First-principles data

amorphous InGaZnO4, O atom (neighbours Ga at 1.91 Å (which has 5 O), Zn at 2.01 Å (5 O), In at 2.08 Å (4 O); 2.61 Å from the defect) at an O vacancy (charge 0; the missing O was bonded to 2 In, 1 Ga and 1 Zn; nearest metals In at 1.8 Å, Zn at 1.9 Å, Ga at 2.2 Å, In at 2.7 Å and Zn at 3.2 Å) / r2SCAN ΔSCF (remark: not checked against measurements; a learned potential made the glass) / core-level O 1s binding-energy shift (relative to its element's mean in the defect-free film): -0.37 eV